Compound	Symmetry	Method	Result
Ba₂Ca₂LiZn	Amm2, no. 38	vdW-DF2	density of states within about 0.2 eV of the Fermi energy 1.019 states/eV per atom
MgO₂Ta	C2/m, no. 12	r2SCAN+rVV10	density of states within about 0.2 eV of the Fermi energy 0.203 states/eV per atom; Fermi velocity averaged over the Fermi surface 7.141 10⁵ m/s
IPdSr₂	P2₁/m, no. 11	HSE06	density of states within about 0.2 eV of the Fermi energy 0.267 states/eV per atom
Ga₂In₂SbTe₃	Imm2, no. 44	MS-PBEl	density of states within about 0.2 eV of the Fermi energy 0.334 states/eV per atom